Calculated properties

Within DFT (r2SCAN), a gallium substitutional on tin (Ga_{Sn}) (site 2 of 3) in Sn3Si8C3 in #8 (sublattice concentration 1/9) (remark: doubtful: the cells may differ in a second way, such as a distortion that only some of them made, so their differences needn't come from the stated change) is found to have a density of electronic states g(E) within roughly 0.4 eV on either side of the Fermi level of 0.166 states/eV per atom.

Within DFT (PBEsol), a neutral platinum antisite on the hafnium site (Pt_{Hf}) in Hf3PtAl3Ge2 in #157 (27 atoms per supercell) is found to have a density of electronic states g(E) within roughly 0.4 eV on either side of the Fermi level of 0.499 states/eV per atom.

The (001) surface plane of AgCuAu2Sn2 in #71 (d_slab = 13.5 Å) was studied in DFT (PBEsol), where its workfunction equals 4.6 eV.

Within DFT (r2SCAN), a silicon substitutional on arsenic (Si_{As}) (site 3 of 8) in In5Al3As8 in #160 (sublattice concentration 1/24) is found to have a substitutional energy of 2.1 eV.

Li9Si2Ge in #71 was studied in DFT (PBEsol), where its calculated energy band gap equals 0.0 eV.

Within PBE0, HfZr2Se6 in #162 is found to have a calculated largest energy gap near the Fermi level of 1.711 eV and a calculated electronic gap between occupied and empty levels of 1.711 eV.

Within v2-sregTM, Ta6NbMo in #65 is found to have a density of electronic states g(E) within roughly 0.4 eV on either side of the Fermi level of 1.247 states/eV per atom.

Within WC, the (11-20) surface plane of Ca3SeC3 in #187 (d_slab = 10.1 Å) is found to have a calculated energy band gap of 0.6 eV.

VMoTaO6 in P-421m was studied in MACE-MPA-0 (machine-learned potential) (remark: doubtful: it relaxed to a cell whose proportions differ from the given one's by over 8%), where its B0 equals 192 GPa.

A neutral platinum-site vacancy (V_{Pt}) in YbPt2 in #227 (24 atoms per supercell) was studied in revTPSS (remark: doubtful), where its density of electronic states g(E) within roughly 0.4 eV on either side of the Fermi level equals 0.593 states/eV per atom.

The (001) surface plane of Sc2SiSe in #63 (d_slab = 3.7 Å) was studied in DFT-LDA, where its density of electronic states g(E) within roughly 0.2 eV on either side of the Fermi level equals 1.238 states/eV per atom.

Within r²SCAN+D3(BJ), Sc substituting for Nb (site 1 of 2) in HfNb3C4 in Cmmm (1 in 12) is found to have a density of electronic states g(E) within roughly 0.4 eV on either side of the Fermi level of 0.298 states/eV per atom.

Within hybrid DFT (HSE06), a manganese substitutional on cadmium (Mn_{Cd}) in chalcopyrite CdGeAs2 (sublattice concentration 1/8) (remark: doubtful: it includes the strain energy of another functional's geometry) is found to have a substitutional energy of -0.3 eV.

NbPd5 in #12 was studied in DFT (r2SCAN), where its density of electronic states g(E) within roughly 0.4 eV on either side of the Fermi level equals 0.745 states/eV per atom.

Within r²SCAN+D3(BJ), a two-dimensional crystal of In2SeS in #44 (1L) is found to have a cleavage energy Ecl of 0.3 J/m^2.

Within DFT (PBEsol), Ba2SrIn in #82 is found to have a B0 of 15 GPa.

Within DFT (r2SCAN), a bismuth substitutional on tin (Bi_{Sn}) in CrSnO2 in #194 (sublattice concentration 1/8) is found to have a substitutional energy of 0.7 eV.

Within DFT (r2SCAN), the (11-20) surface plane of Mo2CoNi2Si4 in #164 (d_slab = 5.6 Å) is found to have a surface energy σ of 2.0 J/m^2.

Within PBEsol+DMFT, the (11-20) surface of Mn2IrN in P-6m2 (9.2 Å film) is found to have a largest long-lived d-shell local moment in the paramagnetic state of 3.618 Bohr magnetons and a largest instantaneous d-electron local moment of 3.791 Bohr magnetons.

Within r²SCAN+D3(BJ)+SOC, a neutral strontium-site vacancy (V_{Sr}) (17-fold site) in Sr3Mg9Zn2 in #71 (42 atoms per supercell) is found to have a density of electronic states g(E) within roughly 0.4 eV on either side of the Fermi level of 0.509 states/eV per atom.

A neutral cadmium-site vacancy (V_{Cd}) (site 4 of 4) in Cd4Zn2Se5Te in #8 (36 atoms per supercell) was studied in hybrid DFT (HSE06), where its calculated largest energy gap near the Fermi level equals 1.630 eV and its calculated electronic gap between occupied and empty levels equals 0.000 eV.

The (101) surface plane of Nb5Ga3 in #140 (d_slab = 11.3 Å) was studied in BEEF-vdW (remark: doubtful: it includes the strain energy of another functional's geometry), where its surface energy σ equals 2.2 J/m^2.

The neutral hydrogen interstitial (H_{i}) in NaHgBiF6 in #143 (27 atoms per supercell, pure elements as reference) was studied in DFT-LDA (remark: doubtful: it includes the strain energy of another functional's geometry), where its formation energy equals 0.2 eV.

A zirconium substitutional on calcium (Zr_{Ca}) in CaC6 in #194 (sublattice concentration 1/8) was studied in HISS+SOC, where its density of electronic states g(E) within roughly 0.4 eV on either side of the Fermi level equals 0.146 states/eV per atom.

A scandium substitutional on titanium (Sc_{Ti}) (site 2 of 2) in Ti8GaC4 in #12 (sublattice concentration 1/16) was studied in r²SCAN-L (remark: doubtful: it includes the strain energy of another functional's geometry), where its substitutional energy equals 0.2 eV.

Within DFT (PBEsol), NbRuGe in P-6m2 is found to have a density of electronic states g(E) within roughly 0.4 eV on either side of the Fermi level of 0.542 states/eV per atom.

Within PBEsol+SOC, VTeI in P21/m is found to have a maximum site-projected spin moment of 1.981 Bohr magnetons and a maximum absolute local orbital moment of 0.009 Bohr magnetons.

Ag2In2Se3S in Pc was studied in MACE-MPA-0 (machine-learned potential), where its Voigt–Reuss–Hill shear modulus equals 12.46 GPa, its VRH-averaged elastic modulus E equals 34.00 GPa, its Γ-point frequency of the computational cell's topmost phonon branch equals 291.0 cm-1, its energy relative to the composition-weighted average of AgInS2 and AgInSe2 in their Pna21 forms equals 1.342 meV/atom, its Poisson's ratio νH in the Hill approximation equals 0.364 and its longitudinal wave speed cL in a polycrystal equals 3.337 km/s.

The (101) surface plane of PdS in #131 (d_slab = 6.0 Å) was studied in DFT (PBEsol), where its surface energy σ equals 0.6 J/m^2.

Pt2AuCu2Pd3 in #12 was studied in EAM (force field), where its volume equals 14 Å^3/atom.

Within DFT (r2SCAN), a neutral Sc vacancy in YScSb2 in P-3m1 (36-atom cell) is found to have a density of electronic states g(E) within roughly 0.4 eV on either side of the Fermi level of 0.304 states/eV per atom.

Within HISS, the (110) surface plane of half-Heusler LuPtSb in #216 (d_slab = 6.8 Å) is found to have a calculated lowest direct band-gap energy E_dir of 0.521 eV.